MnPd5 (P-62m) was studied in PET-OMat-S (machine-learned potential) (remark: not the ground state), where its lowest ω_opt(Γ) (< 0 if imaginary) equals 96.47 cm⁻¹.
NaFeS3 (R-3) was studied in PBEsol, where its lowest ω_opt(Γ) (< 0 if imaginary) equals 56.43 cm⁻¹.